Relaxed structures from a DFT study of the gas-phase insertion In(CH3)3 + SiHCl → In(SiHClCH3)(CH3)2

They can include metastable forms and fragments. Learned potentials proposed many of the starting structures.

A free molecule (3 C, 1 Cl, 10 H, 1 In and 1 Si atoms, singlet), relaxed in ωB97X-D3(BJ):
16
pbc="F F F"
In 0.282 0.648 0.557
C -0.909 -0.094 2.189
H -1.968 -0.162 1.892
H -0.581 -1.11 2.461
H -0.836 0.546 3.08
C 1.463 2.42 0.835
H 2.091 2.65 -0.038
H 0.801 3.281 1.025
H 2.113 2.307 1.717
C -1.144 -1.765 -1.981
H -1.988 -1.116 -2.27
H -1.451 -2.357 -1.105
H -0.938 -2.456 -2.813
Si 0.358 -0.727 -1.584
H 0.786 -0.013 -2.819
Cl 1.922 -2.053 -1.144
